First-principles data

When orthorhombic W2NbTaS8 in Pmm2 is calculated with derived from the RPA on formation and cohesion (on r2SCAN's orbitals), the formation energy per S atom by the RPA is -1.50 eV.

When orthorhombic In2PbS4 in Pnma is calculated with derived from the RPA on formation and cohesion (on r2SCAN's orbitals), the formation energy per S atom by the RPA is -1.29 eV.

We ran derived from the RPA on formation and cohesion (on r2SCAN's orbitals) on WMoS8 in P1 and found that its formation energy per S atom by the RPA is -0.64 eV.

We ran derived from the RPA on formation and cohesion (on r2SCAN's orbitals) on monoclinic copper disulfide in C2/m and found that its formation energy per S atom by the RPA is -0.21 eV.

When 2H-tin disulfide in P-3m1 is calculated with derived from the RPA on formation and cohesion (on r2SCAN's orbitals), the formation energy per S atom by the RPA is -0.82 eV.

We ran derived from the RPA on formation and cohesion (on r2SCAN's orbitals) on monoclinic RuAg3S8 in P2/m and found that its formation energy per S atom by the RPA is -0.18 eV.